DFT results

- tetragonal IrCo$_3$Mn$_2$Si$_2$ (space group P-4m2): r2SCAN theoretical band gap 0.00 eV
- tetragonal Hg$_2$Pd$_5$Pa (space group P4/mmm): r2SCAN bulk modulus 137 GPa
- monoclinic RhSiTe (space group P2$_1$/c): r2SCAN+rVV10 bulk modulus 131 GPa
- Mn3PtO4(OH)8 (space group P-1): r2SCAN+rVV10 net magnetic moment 0.00 μB/atom
- hexagonal MoO$_3$ (space group P6$_3$cm), (21-30)-oriented surface: r2SCAN surface energy 0.60 J/m2
- orthorhombic Zr$_4$BiTe$_3$ (space group Pmmn), neutral Te vacancy defect, Te-rich growth conditions: r2SCAN+rVV10 formation energy 3.48 eV
- monoclinic InAs$_3$O$_9$ (space group P2$_1$/c): HSE06 theoretical least direct gap 4.82 eV, theoretical band gap with spin-orbit coupling 4.70 eV
- orthorhombic InSc$_4$SrON$_2$ (space group Cmcm): r2SCAN density 4.55 g/cm³, energy above competing phases 101 meV/atom, cohesive energy 5.44 eV/atom, states at Fermi level 0.33 per eV per atom
- orthorhombic CdMg$_3$S$_4$ (space group Pmn2$_1$), (230)-oriented surface: r2SCAN+rVV10 surface energy 0.69 J/m2
- monoclinic Sn$_2$GeO$_6$ (space group P2$_1$/c): the study of doping limits (r2SCAN, against HSE06's band edges) p-type doping limit above the valence-band top 0.92 eV, n-type doping limit below the conduction-band bottom -1.90 eV
- monoclinic MgCu$_2$Na$_2$Si$_2$Se$_6$ (space group C2): r2SCAN+rVV10 volume 22.2 Å³/atom
- tetragonal ZnBeSi$_2$As$_4$ (space group I-4): r2SCAN formation energy -0.28 eV/atom
- tetragonal Re$_4$Ta$_4$C (space group P4/mmm): r2SCAN net magnetic moment 0.00 μB/atom
- Nb4O (space group I4/mmm): r2SCAN bulk modulus 208 GPa
- hexagonal GaCo$_3$Zr$_2$ (space group P6$_3$/mmc): PBEsol net magnetic moment 0.00 μB/atom
- triclinic Ga$_3$InO$_6$ (space group P-1), H interstitial: the study of a defect in DD-RSH-CAM (with r2SCAN's lattice and size correction) formation energy of interstitial H⁺ at the valence-band top, from H2 gas, by DD-RSH-CAM -3.53 eV
- phenakite-type Be$_2$GeO$_4$: r2SCAN shear modulus 88 GPa, Young's modulus 225 GPa
- tetragonal Mg$_3$Se$_2$S (space group I-4m2): r2SCAN+rVV10 density 2.93 g/cm³, energy above competing phases 41 meV/atom, cohesive energy 3.83 eV/atom
- rhombohedral Bi$_4$Hg$_4$Pt$_5$ (space group R-3m): r2SCAN shear modulus 21 GPa, Young's modulus 60 GPa
- orthorhombic Mg$_2$AsN$_3$ (space group Cmc2$_1$): r2SCAN density 3.83 g/cm³, cohesive energy 4.10 eV/atom
- rhombohedral RuCa$_3$O$_6$ (space group R-3): r2SCAN net magnetic moment 0.20 μB/atom
- tetragonal AgYS$_4$ (space group P4/nbm): rev-vdW-DF2 net magnetic moment 0.00 μB/atom
- trigonal TaAlCsSi$_2$N$_5$ (space group P3m1): r2SCAN+rVV10 shear modulus 22 GPa, Young's modulus 56 GPa
- triclinic GeSeS (space group P-1): r2SCAN+D4 bulk modulus 15 GPa